[r2SCAN] AlFe₆Si [P4/mmm, no. 123]: minimum site-exchange energy of two unlike atoms = 0.08 eV
[r2SCAN] LiCuAl2S4 [I-4]: minimum site-exchange energy of two unlike atoms = -0.01 eV
[r2SCAN+rVV10] Ba3GaAs3 [Cmce], elements: metals (remark: another defect is cheaper): minimum site-exchange energy of two unlike atoms = 3.13 eV
[r2SCAN] tetragonal Mo5Si3 [I4/mcm]: minimum site-exchange energy of two unlike atoms = 2.45 eV
[r2SCAN] CsCl-type GaIr: minimum site-exchange energy of two unlike atoms = 2.38 eV
[r2SCAN] La2Cu5Ga3 [Ibam]: minimum site-exchange energy of two unlike atoms = 0.07 eV
[r2SCAN+rVV10] SnPbCa₂Te₄ [P4/mmm, no. 123]: minimum site-exchange energy of two unlike atoms = -0.01 eV
[r2SCAN+rVV10] ZnBa₂As₂ [Ibam, no. 72] (remark: another defect is cheaper): minimum site-exchange energy of two unlike atoms = 3.48 eV
[r2SCAN] ScRuZn2 [I4/mmm]: minimum site-exchange energy of two unlike atoms = 1.62 eV
[r2SCAN] MgAg₂GeTe₄ [I4̄, no. 82], elements: metals: minimum site-exchange energy of two unlike atoms = 0.18 eV
[r2SCAN] AlTb₂Te [Cmcm, no. 63]: minimum site-exchange energy of two unlike atoms = 1.29 eV
[r2SCAN] InRhEr [P6̄2m, no. 189]: minimum site-exchange energy of two unlike atoms = 1.34 eV
[r2SCAN+rVV10] LaAsS [Pnma, no. 62], elements: metals: minimum site-exchange energy of two unlike atoms = 4.77 eV
[r2SCAN] Fe₅Ge [P3̄m1, no. 164]: minimum site-exchange energy of two unlike atoms = 0.00 eV
[r2SCAN] SnCa₃Te₄ [R3̄m, no. 166], elements: metals: minimum site-exchange energy of two unlike atoms = -0.12 eV
[r2SCAN] HgAg₂GeSe₄ [I4̄, no. 82], elements: metals: minimum site-exchange energy of two unlike atoms = 0.17 eV
[r2SCAN] SnGa₂Mn₂ [C2/m, no. 12]: minimum site-exchange energy of two unlike atoms = -0.29 eV
[r2SCAN] SnAlPd [F4̄3m, no. 216]: minimum site-exchange energy of two unlike atoms = 0.20 eV
[HSE06] chalcopyrite cadmium tin diphosphide, elements: metals: minimum site-exchange energy of two unlike atoms = 1.01 eV
[r2SCAN] ordered Mg₀.₅Cd₀.₅SnP₂ [I4̄, no. 82]: minimum site-exchange energy of two unlike atoms = 0.01 eV
[r2SCAN] ZnCd₂Te₃ [Imm2, no. 44], elements: metals: minimum site-exchange energy of two unlike atoms = 0.02 eV
[r2SCAN] Sr3Cu2Ge3 [Cmcm]: minimum site-exchange energy of two unlike atoms = 0.31 eV
[r2SCAN] Pd₃Mg [Imm2, no. 44], elements: metals: minimum site-exchange energy of two unlike atoms = 0.01 eV
[r2SCAN+rVV10] CdKSb [P6₃/mmc, no. 194]: minimum site-exchange energy of two unlike atoms = 1.86 eV
[r2SCAN] MoSm₆O₁₂ [R3̄, no. 148]: minimum site-exchange energy of two unlike atoms = 1.47 eV
[r2SCAN+rVV10] SnCdSbP [Cc, no. 9]: minimum site-exchange energy of two unlike atoms = 0.76 eV
[r2SCAN] Y2ZrO5 [Cmcm], elements: metals: minimum site-exchange energy of two unlike atoms = 0.27 eV
[r2SCAN+rVV10] Cd₃TeS₂ [Fdd2, no. 43]: minimum site-exchange energy of two unlike atoms = 3.88 eV
[r2SCAN] SnHgCuAgSe₄ [I4̄, no. 82]: minimum site-exchange energy of two unlike atoms = -0.04 eV
[r2SCAN] Al₃AgY₂ [R3̄m, no. 166], elements: metals: minimum site-exchange energy of two unlike atoms = 0.18 eV
[r2SCAN] Al₅Cu₃Sr [Pnma, no. 62], elements: metals: minimum site-exchange energy of two unlike atoms = 0.22 eV
[r2SCAN] Co2Ge [Pnma]: minimum site-exchange energy of two unlike atoms = 1.14 eV